polar orthorhombic HfO2 (space group 29) with cation-site Tm at 6.25% and compensating O vacancies on 1.56% of the O sublattice, no applied stress, one SQS realization with cell contents Hf30Tm2O63 | DFT (PBEsol) | mean static permittivity (at fixed strain) 22.2 | static permittivity along the long axis a (at fixed strain) 19.7 | static permittivity along b (at fixed strain) 24.0 | static permittivity along the polar axis c (at fixed strain) 22.8
(La, Sc) co-doped Ruddlesden-Popper Sr4Ti3O10 (2 La on Sr sites and 2 Sc on Ti sites per 2 formula units), lowest-energy ordering found, stress-free, P1 symmetry, axes from the undistorted Ruddlesden-Popper structure (a ≤ b), single-domain clamped crystal at 0 K | DFT (PBEsol) (remark: the same calculation in r2SCAN+rVV10 missed its lab check; the Ruddlesden-Popper cell can't hold tilts that may lower it; the cell is polar, so this may be a frozen ferroelectric's response) | mean static permittivity 64.0 | static permittivity along a 91.5 | static permittivity along b 73.9 | static permittivity along c 26.7
Sr5Ti4O13 in the Ruddlesden-Popper structure with potassium on strontium sites and tantalum on titanium sites (2 K and 2 Ta in 2 formula units), lowest-energy ordering found, stress-free, C2 symmetry, axes from the undistorted Ruddlesden-Popper structure (a ≤ b), single-domain clamped crystal at 0 K | r2SCAN+rVV10 with PBEsol's Born charges and ε∞ (remark: this method missed its lab check; functionals disagree over twofold along one direction; the cell is polar, so this may be a frozen ferroelectric's response) | mean static permittivity 143 | static permittivity along a 201 | static permittivity along b 203 | static permittivity along c 24.7
SrTiO3 (perovskite, 8 f.u.) with 1 In-for-Ti and 1 Nb-for-Ti substitutions, most favorable arrangement found, cell and ions relaxed, space group P1, pseudo-cubic axes with a ≤ b ≤ c, monodomain fixed-strain response at 0 K | DFT-LDA (remark: the same calculation in r2SCAN+rVV10 missed its lab check; a very soft mode makes the permittivity uncertain along one axis; functionals disagree over twofold along one direction; the cell is polar, so this may be a frozen ferroelectric's response; omits the quantum motion that keeps real SrTiO3 non-polar) | mean static permittivity 540 | static permittivity along a 82.7 | static permittivity along b 700 | static permittivity along c 830